The 193Ir Mössbauer spectrum of Ir$_{4}$Zr$_{3}$Ge$_{2}$Si$_{2}$ (space group Immm) was studied in r2SCAN meta-GGA, where its iridium quadrupole splitting Δ equals -2.00 mm/s, its electric field gradient (EFG) V$_{zz}$ at iridium nuclei equals -12.9 ×10²¹ V/m² and its iridium electric field gradient (EFG) asymmetry parameter equals 0.18. Within r2SCAN meta-GGA, ScYGe$_{2}$O$_{7}$ (space group C2) (at 300 kelvin) is found to have a frequency ω at which the normalized cumulative κ$_{L}$ reaches 90% of 291 cm-1. Holes in SnGeTe2 (space group Pnma) was studied in HSE06 with spin–orbit coupling, where its thermopower at 600 K for a doping level of 1e+18 cm⁻³ equals 184 μV/K, its thermopower at 600 K for a doping level of 1e+19 cm⁻³ equals 378 μV/K, its thermopower at 600 K for a doping level of 1e+20 cm⁻³ equals 197 μV/K and its thermopower at 600 K for a doping level of 1e+21 cm⁻³ equals 61 μV/K. Pt$_{2}$Mo (space group Cmcm) was studied in r2SCAN meta-GGA, where its electric field gradient (EFG) V$_{zz}$ at molybdenum nuclei equals 1.64 ×10²¹ V/m², its molybdenum electric field gradient (EFG) asymmetry parameter equals 0.71 and its highest Mo NQR frequency equals 0.242 MHz. Within r2SCAN meta-GGA, Pt$_{2}$CaO$_{4}$ (space group P4$_{2}$/mmc) is found to have a luminous transmittance of a 10 nm thick film of 74 %. Within r2SCAN with HSE06 band edges, O$_{\mathrm{F}}$ in InBa$_{2}$O$_{3}$F (space group P4/nmm) (under the most favorable growth conditions for the defect) is found to have an E$_{form}$ (E$_{F}$ at midgap) of -0.58 eV. Within r2SCAN with spin–orbit coupling, InMn$_{2}$AgSe$_{4}$ (space group I-42m) is found to have a local orbital moment on Mn for spin quantisation along the c axis of 0.012 Bohr magnetons and an orbital moment of Mn for a-axis magnetisation of 0.012 Bohr magnetons. Be$_{\mathrm{i}}$ in BeZnTe$_{2}$ (space group Pmn2$_{1}$) was studied in r2SCAN+rVV10 with HSE06 band edges, where its E(2+/+) - E$_{VBM}$ equals 0.56 eV, its E$_{CBM}$ - E(2+/+) equals 2.01 eV, its E(+/0) - E$_{VBM}$ equals 0.92 eV, its E$_{CBM}$ - E(+/0) equals 1.65 eV and its E$_{CBM}$ - E(0/2-) equals 0.33 eV.